r²SCAN shifted to the HSE06 gap run on CFLaN2 [#63] finished: RI at 589 nm (along a) = 1.85, refractive index nb at 589 nm = 2.32, real part of the refractive index for E ∥ c at 589 nm = 1.95
r²SCAN shifted to the HSE06 gap run on BiCaIO2 [#63] finished: RI at 589 nm (along a) = 2.31, refractive index nb at 589 nm = 2.20, real part of the refractive index for E ∥ c at 589 nm = 2.30
r²SCAN+U shifted to the HSE06 gap run on BCr3O6 [#62] finished: RI at 589 nm (along a) = 2.15, refractive index nb at 589 nm = 2.15, real part of the refractive index for E ∥ c at 589 nm = 2.13
r²SCAN+U shifted to the HSE06 gap run on HgMnO3 [#2] finished: index of refraction at 589 nm along a principal axis tilted 31° from a = 2.81, refractive index (589 nm, 18° from c) = 2.88, 589 nm refractive index along an indicatrix axis inclined at 21° to b = 2.90